First-principles data

β-Ga2O3 (C2/m), beryllium-on-gallium substitution neighboring a sulfur-on-oxygen substitution (BeGa–SO), q = +1, 4-coordinate Ga and 3-coordinate O sites, point group C1 by HSE06 at r2SCAN's lattice → average Be–O bond length over 3 bonds to the defect Be 1.623 Å, S-O bond distance at the defect site 1.690 Å